formula & symmetry & functional & result \\
\hline
CePt & Pm$\bar{3}$m, No. 221 & PET-OMat-S (machine-learned potential) & Voigt–Reuss–Hill shear modulus 11.22 GPa; polycrystalline Young's modulus (Hill) 32.25 GPa; structural energy difference relative to the Cmcm form 123.7 meV/atom; isotropic Poisson ratio (VRH) 0.437; speed of sound (longitudinal, polycrystalline) 2.872 km/s; polycrystalline shear wave velocity 0.959 km/s \\
Sc2Zr6AsP3 & Amm2 & PET-OMAD-S (machine-learned potential) & Voigt–Reuss–Hill shear modulus 63.94 GPa; polycrystalline Young's modulus (Hill) 163.6 GPa; isotropic Poisson ratio (VRH) 0.279; speed of sound (longitudinal, polycrystalline) 5.858 km/s; polycrystalline shear wave velocity 3.244 km/s; Debye temperature Θ$_{D}$ from the average sound velocity 408.0 K \\